Computed values

[PET-MAD, on structures that it relaxed and DFT didn't] Co4Al2CAs [P4mm, #99], (001) face (remark: on the Co2C side of (001), O next to Co, H to C): barrier to splitting gaseous H2O by a learned potential, which relaxed the structures = 1.27 eV, barrier to splitting adsorbed H2O by a learned potential, which relaxed the structures = 1.34 eV, transition-state energy for splitting H2O by a learned potential, which relaxed the structures = 1.27 eV, energy of H2O's fragments side by side by a learned potential, which relaxed the structures = 1.05 eV
[PET-MAD, on structures that it relaxed and DFT didn't] Hf3InGaN2 [P2/m], (001) surface (remark: on (001), next to Ga): barrier to splitting gaseous H2O by a learned potential, which relaxed the structures = 0.04 eV, barrier to splitting adsorbed H2O by a learned potential, which relaxed the structures = 0.53 eV, transition-state energy for splitting H2O by a learned potential, which relaxed the structures = 0.04 eV
[PET-MAD, on structures that it relaxed and DFT didn't] intermetallic Sc6Rh8Pb3 [P4/mmm, #123], (100) face (remark: on the Sc7Rh8Pb2 side of (100), with the saddle 0.84 eV below the gas): barrier to splitting gaseous H2O by a learned potential, which relaxed the structures = 0.00 eV
[PET-MAD, on structures that it relaxed and DFT didn't] intermetallic MnFe6Co4Al [Pmm2, #25], (001) face (remark: on the second side of (001), with the saddle 0.15 eV below the gas): barrier to splitting gaseous H2O by a learned potential, which relaxed the structures = 0.00 eV
[PET-MAD, on structures that it relaxed and DFT didn't] Bi26MnThAsSe18S2 [P1, #1], (001) face (remark: on the Bi side of (001), nearest to Bi): barrier to splitting gaseous H2O by a learned potential, which relaxed the structures = 2.56 eV, barrier to splitting adsorbed H2O by a learned potential, which relaxed the structures = 2.64 eV, transition-state energy for splitting H2O by a learned potential, which relaxed the structures = 2.56 eV
[PET-MAD, on structures that it relaxed and DFT didn't] indium bismuth oxide (In27Bi25O) [P1, #1], (001) face (remark: on the InBi11 side of (001), with the saddle 0.23 eV below the gas): barrier to splitting gaseous H2O by a learned potential, which relaxed the structures = 0.00 eV
[PET-MAD, on structures that it relaxed and DFT didn't] D022 NbNi3, (112) face (remark: on (112), with the saddle 0.28 eV below the gas): barrier to splitting gaseous H2O by a learned potential, which relaxed the structures = 0.00 eV
[PET-MAD, on structures that it relaxed and DFT didn't] vanadium tungsten oxide (V5WO12) [Cmmm, #65], (010) face (remark: on (010), O next to V, H to O): barrier to splitting gaseous H2O by a learned potential, which relaxed the structures = 0.35 eV, barrier to splitting adsorbed H2O by a learned potential, which relaxed the structures = 1.40 eV, transition-state energy for splitting H2O by a learned potential, which relaxed the structures = 0.35 eV, energy of H2O's fragments side by side by a learned potential, which relaxed the structures = 0.33 eV
[PET-MAD, on structures that it relaxed and DFT didn't] intermetallic Pd3Cu2Au4Sn [Cmmm, #65], (010) face (remark: on (010), next to Au): barrier to splitting gaseous H2O by a learned potential, which relaxed the structures = 1.53 eV, barrier to splitting adsorbed H2O by a learned potential, which relaxed the structures = 1.71 eV, transition-state energy for splitting H2O by a learned potential, which relaxed the structures = 1.53 eV, energy of H2O's fragments side by side by a learned potential, which relaxed the structures = 1.15 eV
[PET-MAD, on structures that it relaxed and DFT didn't] NiPt [Fd-3m], (111) surface (remark: on the Ni3Pt side of (111), O next to Ni, H to Pt): barrier to splitting gaseous H2O by a learned potential, which relaxed the structures = 0.05 eV, barrier to splitting adsorbed H2O by a learned potential, which relaxed the structures = 0.69 eV, transition-state energy for splitting H2O by a learned potential, which relaxed the structures = 0.05 eV, energy of H2O's fragments side by side by a learned potential, which relaxed the structures = -1.01 eV
[PET-MAD, on structures that it relaxed and DFT didn't] intermetallic TaAg6Al2 [I4/mmm, #139], (001) face (remark: on the second side of (001), next to Ag): barrier to splitting gaseous H2O by a learned potential, which relaxed the structures = 1.06 eV, barrier to splitting adsorbed H2O by a learned potential, which relaxed the structures = 1.34 eV, transition-state energy for splitting H2O by a learned potential, which relaxed the structures = 1.06 eV, energy of H2O's fragments side by side by a learned potential, which relaxed the structures = 0.32 eV
[PET-MAD, on structures that it relaxed and DFT didn't] intermetallic Mg2Pt5 [Ibam, #72], (130) face (remark: on (130), with the saddle 0.40 eV below the gas): barrier to splitting gaseous H2O by a learned potential, which relaxed the structures = 0.00 eV